1. orthorhombic PRuZr (010) surface, film thickness 3.9 Å: vdW-DF-C09 density of states within about 0.2 eV of the Fermi level 0.779 states/eV per atom
2. ordered Sn₀.₅Ge₀.₅ in P6₃mc: LDA (remark: doubtful) density of states within about 0.2 eV of the Fermi level 0.044 states/eV per atom
3. AsBiGa₂ in R3m: revPBE density of states within about 0.2 eV of the Fermi level 0.073 states/eV per atom
4. AgInNaY (110) surface in P4mm, film thickness 7.7 Å: r2SCAN density of states within about 0.2 eV of the Fermi level 0.647 states/eV per atom
5. PtCu, (11-20) film, about 10 Å thick ({110} on the underlying cubic axes), with Ag for the outermost Cu: AM05 density of states within about 0.2 eV of the Fermi level 0.539 states/eV per atom
6. RuCoGeSi in P21: r2SCAN density of states within about 0.2 eV of the Fermi level 0.080 states/eV per atom, spin polarisation near the Fermi level 21.89 %, largest spin moment on one atom 1.043 μB
7. PtTe in R3̄m: r2SCAN+D3(BJ) density of states within about 0.2 eV of the Fermi level 0.440 states/eV per atom, mean Fermi velocity 8.418 10⁵ m/s
8. HfTi₂ (100) surface in C2/m, film thickness 15.9 Å: PBE density of states within about 0.2 eV of the Fermi level 1.283 states/eV per atom